Computed values

Compound; System; Method; Remark; Result
antiparallel bilayer of H-WTe2 on GaS in AbbA AcA stacking; sites lettered from the bottom, anions in capitals, strained to a common lattice; optB86b-vdW; not checked against measurements; potential step (top vacuum minus bottom vacuum) 1.6 mV
HfSSe (S-Hf-Se from the bottom) on HfS₂ bilayer with the HfS₂ layer on AbC and the HfSSe layer on BcA sites; sites lettered from the bottom, anions in capitals, strained to a common lattice; optB86b-vdW; not checked against measurements; "potential step (top vacuum minus bottom vacuum) 2.3 mV; interlayer C-mode frequency (rigid-layer approximation) 9.6 1/cm; ω_LBM (rigid layers) 29.1 1/cm"
a bilayer of ZrSSe (S-Zr-Se from the bottom) on ZrSe2 in AbC BcA stacking; sites lettered from the bottom, anions in capitals, strained to a common lattice; optB86b-vdW; not checked against measurements; "potential step (top vacuum minus bottom vacuum) -91.0 mV; interlayer C-mode frequency (rigid-layer approximation) 10.1 1/cm; ω_LBM (rigid layers) 32.2 1/cm"
6-layer stack of WS₂ in AbA BcB AbA BcB CaC AbA stacking; sites lettered from the bottom, anions in capitals; HSE06-D3(BJ) on r²SCAN+rVV10 geometries; not checked against measurements; "potential step (top vacuum minus bottom vacuum) -146.1 mV; out-of-plane 2D polarisation (positive upwards) -1.294 pC/m"
bilayer of GaSe-type In2SeTe (Se-In-In-Te from the bottom) midway between AbbA BaaB and AbbA CbbC stacking; sites lettered from the bottom, anions in capitals; optB86b-vdW; not checked against measurements; potential step (top vacuum minus bottom vacuum) 520.1 mV
SnSSe (Se-Sn-S from the bottom) on PtSe₂ bilayer with the PtSe₂ layer on AbC and the SnSSe layer on BcA sites; sites lettered from the bottom, anions in capitals, strained to a common lattice; optB86b-vdW; not checked against measurements; "potential step (top vacuum minus bottom vacuum) -305.5 mV; interlayer C-mode frequency (rigid-layer approximation) 17.9 1/cm; ω_LBM (rigid layers) 29.8 1/cm"
bilayer of GaSe-type GaInTe2 (Te-Ga-In-Te from the bottom) in AbbA CaaC stacking; sites lettered from the bottom, anions in capitals; optB86b-vdW; not checked against measurements; "potential step (top vacuum minus bottom vacuum) -151.4 mV; interlayer C-mode frequency (rigid-layer approximation) 12.1 1/cm; ω_LBM (rigid layers) 20.7 1/cm"
SnSSe on ZrSe₂ with the Se plane at the interface (Se-Sn-S upward), AbC AbC stacking; sites lettered from the bottom, anions in capitals, strained to a common lattice; HSE06-D3(BJ) on r²SCAN+rVV10 geometries; not checked against measurements; potential step (top vacuum minus bottom vacuum) -310.8 mV